Calculated properties

Task: estimate the PBEsol+SOC result for CsKNa2Te2 (space group P4mm).
Answer: harmonic average of the effective mass of holes over crystal directions 0.836 m_0

Task: estimate the DFT (PBEsol) result for Ga2InNaS4 (space group I4/m).
Answer: harmonic average of the effective mass of holes over crystal directions 1.613 m_0 and highest Γ-point phonon frequency of the simulation cell 374.1 1/cm

Q: What does DFT-LDA give for Sn6SiO8 (space group F-43m) (remark: doubtful)?
A: The harmonic average of the effective mass of holes over crystal directions is 0.630 m_0.

Q: What does PBEsol+D3 give for Ga2SiTe (space group I-42d)?
A: The harmonic average of the effective mass of holes over crystal directions is 0.139 m_0, the modulus of rigidity (Hill average) is 32.27 GPa, the VRH Young's modulus is 82.18 GPa, the elastic modulus C11 is 88.94 GPa and the elastic modulus C12 is 46.60 GPa.

Q: What does r2SCAN meta-GGA give for Tl2TiBr6 (space group C2/m)?
A: The harmonic average of the effective mass of holes over crystal directions is 1.395 m_0.

Q: What does DFT (PBEsol) give for Lu2MgSiO6 (space group I4/m) (remark: doubtful)?
A: The harmonic average of the effective mass of holes over crystal directions is 2.058 m_0.

Q: What does DFT-LDA give for Zn2HgSe3 (space group Cc)?
A: The harmonic average of the effective mass of holes over crystal directions is 0.115 m_0.

Q: What does LAK give for SbFeO3 (space group Pm) (remark: not the ground state)?
A: The harmonic average of the effective mass of holes over crystal directions is 0.936 m_0 and the largest on-site spin moment is 4.091 Bohr magnetons.